Computed values

1. interstitial F in a heterostructure of monoclinic HfO2(010) between TiN(001) electrodes carrying 3.7 extra O per square nanometre, 2.3 Å inside the electrode from interface 1, 9.4×10¹³ per cm²: LAK (remark: one site in one model; the defect moves or rebonds away from this site; another form of the defect shifts it differently; only its sign was checked against measurements) shift of the metal/oxide barrier for electrons (positive toward higher effective work function) -0.26 eV